crystal, system, method, remark, result
"bare CoSi2(111), ending in a Si-Co-Si trilayer", "intact adsorbed SiCl2, coverage 0.91 per nm²", r²SCAN on r²SCAN+rVV10 geometries, -, surface work function in the presence of the adsorbate 5.32 eV
gas-phase dissociative electron attachment e⁻ + ZnHPh → ZnPh⁻ + H, -, ωB97M-V//ωB97X-D3(BJ), not checked against measurements, 0 K thermochemical limit for the reaction 2.22 eV